{"formula": "Pd2ZrSr", "sg": "P4/mmm", "xc": "RPA@r2SCAN", "formation energy [eV per atom]": -0.6}
{"formula": "VGa", "sg": "Cmcm", "xc": "MACE-MPA-0 (machine-learned potential)", "formation energy [eV per atom]": -0.1}